First-principles data

Crystal, Symmetry, Method, Electron occupation of the 5d subshell per lanthanum atom, DOS-weighted average of E − E_F over occupied La 5d states [eV], Electron occupation of the 4f subshell per lanthanum atom, DOS-weighted average of E − E_F over occupied La 4f states [eV], Electron occupation of the 5d subshell per platinum atom, DOS-weighted average of E − E_F over occupied Pt 5d states [eV]
La2Pt2In, Cmmm, r²SCAN, 2.1, -2.74, 0.2, -2.27, 8.9, -3.35